A Zn atom (bonded to 4 O; 3.95 Å from the defect) at an O vacancy holding two H (charge 0; as two H on metals; the missing O was bonded to 2 Ga and 2 Zn; nearest metals Ga at 1.8 Å, Zn at 2.1 Å, Ga at 2.7 Å, Zn at 2.7 Å and Zn at 3.6 Å) in reduced-density amorphous InGaZnO4 (ρ = 5.24 g cm⁻³) was studied in r2SCAN meta-GGA (remark: not checked against measurements; a learned potential made the glass; includes a lasting rearrangement of the glass; with the core hole its sign may differ), where its initial-state contribution to the Zn 1s binding energy shift from the average over Zn atoms in the defect-free film equals 0.11 eV and its Zn 1s binding energy shift without final-state effects, relative to the same atom in the absence of the defect equals -0.17 eV.
A Zn atom (bonded to 4 O; 3.53 Å from the defect) at an O vacancy holding one H (charge -1; as H on metal; the missing O was bonded to 4 Zn; nearest metals Zn at 1.9 Å, Zn at 2.1 Å, Zn at 2.1 Å, Zn at 2.8 Å and Zn at 3.0 Å) in amorphous In-Ga-Zn oxide (In:Ga:Zn = 1:1:4) was studied in r2SCAN meta-GGA (remark: not checked against measurements; a learned potential made the glass; it may ionize in a larger cell; metals trap two of the electrons, and in HSE06 such forms are almost never as stable as charge +1; without the cell's charged background, about 0.2 eV higher per unit of positive charge; with the core hole its sign may differ), where its initial-state contribution to the Zn 1s binding energy shift from the average over Zn atoms in the defect-free film equals 0.34 eV and its Zn 1s binding energy shift without final-state effects, relative to the same atom in the absence of the defect equals 0.06 eV.
Within r2SCAN meta-GGA, a Zn atom (bonded to 4 O; 3.89 Å from the defect) at an O vacancy (charge 0; the missing O was bonded to 2 In and 1 Ga; nearest metals Ga at 1.6 Å, In at 1.9 Å, In at 2.6 Å, Zn at 2.7 Å and Zn at 2.9 Å) in amorphous multicomponent oxide with In, Ga and Zn cations in a mole ratio of 2:1:1 (remark: not checked against measurements; a learned potential made the glass; with the core hole its sign may differ) is found to have an initial-state contribution to the Zn 1s binding energy shift from the average over Zn atoms in the defect-free film of 0.02 eV and a Zn 1s binding energy shift without final-state effects, relative to the same atom in the absence of the defect of 0.03 eV.
A Zn atom (neighbours O at 1.89, 1.99 and 2.00 Å; H at 1.71 Å; nearest metal Zn at 2.72 Å; 1.71 Å from the defect) at an O vacancy holding one H (charge -1; as H on metal; the missing O was bonded to 1 In and 3 Zn; nearest metals Zn at 2.0 Å, Zn at 2.1 Å, Zn at 2.4 Å, In at 2.5 Å and Zn at 3.1 Å) in amorphous In-Zn-O with In:Zn = 1:3 was studied in r2SCAN meta-GGA (remark: not checked against measurements; a learned potential made the glass; it may ionize in a larger cell; metals trap two of the electrons, and in HSE06 such forms are almost never as stable as charge +1; includes a lasting rearrangement of the glass; without the cell's charged background, about 0.2 eV higher per unit of positive charge; with the core hole its sign may differ), where its initial-state contribution to the Zn 1s binding energy shift from the average over Zn atoms in the defect-free film equals 0.48 eV and its Zn 1s binding energy shift without final-state effects, relative to the same atom in the absence of the defect equals 0.64 eV.
A Zn atom (bonded to 4 O; 3.94 Å from the defect) at interstitial H (charge +1; as a hydroxyl; nearest metals Ga at 2.4 Å, In at 2.6 Å, In at 2.6 Å, Zn at 2.7 Å and Zn at 2.9 Å) in amorphous In-Ga-Zn oxide (In:Ga:Zn = 1:3:6) was studied in r2SCAN meta-GGA (remark: not checked against measurements; a learned potential made the glass; without the cell's charged background, about 0.2 eV higher per unit of positive charge; with the core hole its sign may differ), where its initial-state contribution to the Zn 1s binding energy shift from the average over Zn atoms in the defect-free film equals -0.60 eV and its Zn 1s binding energy shift without final-state effects, relative to the same atom in the absence of the defect equals 0.13 eV.
A Zn atom (bonded to 4 O; to 5 O without the defect; 2.53 Å from the defect) at an O vacancy holding one H (charge +1; as H on metal; the missing O was bonded to 1 In, 1 Ga and 1 Zn; nearest metals Ga at 1.8 Å, In at 2.1 Å, Zn at 2.5 Å, Ga at 2.8 Å and Zn at 3.4 Å) in amorphous In-Ga-Zn oxide (In:Ga:Zn = 1:2:1) was studied in r2SCAN meta-GGA (remark: not checked against measurements; a learned potential made the glass; without the cell's charged background, about 0.2 eV higher per unit of positive charge; with the core hole its sign may differ), where its initial-state contribution to the Zn 1s binding energy shift from the average over Zn atoms in the defect-free film equals 0.47 eV and its Zn 1s binding energy shift without final-state effects, relative to the same atom in the absence of the defect equals 0.33 eV.
A Zn atom (bonded to 4 O; 3.64 Å from the defect) at an O vacancy holding one H (charge -1; as H on metal; the missing O was bonded to 3 In and 1 Zn; nearest metals In at 1.9 Å, Zn at 2.3 Å, In at 2.3 Å, In at 2.5 Å and In at 3.7 Å) in amorphous multicomponent oxide with In, Ga and Zn cations in a mole ratio of 5:1:3 was studied in r2SCAN meta-GGA (remark: not checked against measurements; a learned potential made the glass; it may ionize in a larger cell; metals trap two of the electrons, and in HSE06 such forms are almost never as stable as charge +1; without the cell's charged background, about 0.2 eV higher per unit of positive charge; with the core hole its sign may differ), where its initial-state contribution to the Zn 1s binding energy shift from the average over Zn atoms in the defect-free film equals -0.06 eV and its Zn 1s binding energy shift without final-state effects, relative to the same atom in the absence of the defect equals -0.07 eV.
A Zn atom (neighbours O at 2.01, 2.02, 2.06 and 2.23 Å; H at 1.78 Å; nearest metal In at 2.97 Å; 1.78 Å from the defect) at interstitial H (charge -1; as H on metal; nearest metals Zn at 1.8 Å, In at 1.9 Å, Ga at 2.7 Å, In at 3.2 Å and Ga at 3.2 Å) in amorphous multicomponent oxide with In, Ga and Zn cations in a mole ratio of 1:3:2 was studied in r2SCAN meta-GGA (remark: not checked against measurements; a learned potential made the glass; usually not the lowest form at this charge; without the cell's charged background, about 0.2 eV higher per unit of positive charge; with the core hole its sign may differ), where its initial-state contribution to the Zn 1s binding energy shift from the average over Zn atoms in the defect-free film equals -0.05 eV and its Zn 1s binding energy shift without final-state effects, relative to the same atom in the absence of the defect equals 0.32 eV.
Within r2SCAN meta-GGA, a Zn atom (bonded to 4 O; 3.91 Å from the defect) at an O vacancy holding one H (charge +1; as H on metal; the missing O was bonded to 1 In, 1 Ga and 2 Zn; nearest metals In at 2.0 Å, Zn at 2.3 Å, Zn at 2.4 Å, Ga at 2.7 Å and Zn at 3.5 Å) in amorphous multicomponent oxide with In, Ga and Zn cations in a mole ratio of 1:1:2 (remark: not checked against measurements; a learned potential made the glass; includes a lasting rearrangement of the glass; without the cell's charged background, about 0.2 eV higher per unit of positive charge; with the core hole its sign may differ) is found to have an initial-state contribution to the Zn 1s binding energy shift from the average over Zn atoms in the defect-free film of -0.22 eV and a Zn 1s binding energy shift without final-state effects, relative to the same atom in the absence of the defect of 0.11 eV.